With DFT-PBEsol, we obtain for BeAl2SiN4 (space group I-42m) a min. optical phonon freq. at Γ (imag. as negative) of 367.6 cm⁻¹, a mean electronic dielectric constant ε∞ of 4.629, a n∞ (orientational average) of 2.151 and a linear birefringence (e-ray index minus o-ray index) of 0.001.

Calculations on trigonal SnInBiSe (space group #156) with rev-vdW-DF2 yield an isotropic shear modulus μ (Hill approximation) of 14.46 GPa, a Young's modulus (Voigt–Reuss–Hill average) of 37.19 GPa, a second-order elastic constant C11 of 58.72 GPa, a second-order elastic constant C12 of 18.48 GPa, a second-order elastic constant C13 of 20.02 GPa and a second-order elastic constant C33 of 34.16 GPa.

Calculations on orthorhombic Ca2MgBiAs (space group #36) with r2SCAN+D3(BJ) (remark: doubtful: it includes the strain energy of another functional's geometry) yield an E_form of -1.1 eV/atom.

Calculations on Li4ZrS4 (space group I-42m) with hybrid DFT (HSE06) yield a calculated min. direct gap of 4.349 eV.

Calculations on trigonal BeZnS2 (space group #156) (-3% [1-100] uniaxial strain) with DFT (r2SCAN) yield an E_strain of 5.989 meV per atom and a uniaxial tensile stress (negative in compression) of -3.622 GPa.

With HISS, we obtain for cubic CaYIr4 (space group #216) (biaxially strained by +1% in the (001) plane) a calculated Eg of 0.0 eV.

Calculations on rhombohedral Sc3In2Al2N7 (space group #166) with hybrid DFT (HSE06) yield an average volume per atom of 11 Å3/atom.

With WC, we obtain for cubic Ag2AuIn (space group #216) an electronic DOS in a window of about ±0.2 eV centered on the Fermi energy of 0.265 states/eV per atom.

With DFT-PBEsol, we obtain for tetragonal Ti5Fe (space group #123) (remark: without LO-TO splitting) a highest Γ-point phonon frequency of 312 cm⁻¹.

With DFT (r2SCAN), we obtain for orthorhombic TaWAu8 (space group #65) a min. optical phonon freq. at Γ (imag. as negative) of 40.98 cm⁻¹.

Calculations on orthorhombic ZrSi2C3 (space group #44) with DFT-PBEsol (remark: without LO-TO splitting) yield a highest Γ-point phonon frequency of 789 cm⁻¹.

Calculations on monoclinic HfTa2Pt2S10 (space group #12) (biaxially strained by -1.5% in the (100) plane) with DFT (r2SCAN) yield an electronic DOS in a window of about ±0.4 eV centered on the Fermi energy of 0.273 states/eV per atom.

Calculations on triclinic SiGe3S4Se4 (space group #1) with PET-OMAD-S+D3(BJ) (machine-learned potential) yield an average volume per atom of 23 Å3/atom.

With DFT-PBEsol, we obtain for WNi3 (space group I4/mmm) a Debye temperature ΘD from the average sound velocity of 433.1 K.

With DFT-PBEsol, we obtain for tetragonal PbSe2 (space group #140) (at 1 GPa) (remark: without LO-TO splitting) a highest Γ-point phonon frequency of 262 cm⁻¹.

With OFR2, we obtain for rhombohedral Ga4AlNSb4 (space group #160) an electronic DOS in a window of about ±0.2 eV centered on the Fermi energy of 0.133 states/eV per atom.